Simulation summary

crystal, case, theory, remark, energy of the substitutional C above the most stable state of C there [eV], energy of the interstitial C above the most stable state of C there [eV]
C diffusion along the coincidence interface of Rh(111) with TiN(001), "matched at 16:11 surface cells, rotated by 4.3°, TiN strained by 2.4% and -0.8%", r²SCAN, this method missed its lab check; an idealized interface, 1.16, 0.00